First-principles data

1. rutile stannic oxide (No. 136), (001) facet, thickness t = 4.8 Å: LDA electron affinity 6.0 eV [expt.: SnO2 (P42/mnm): electron affinity = 5 eV]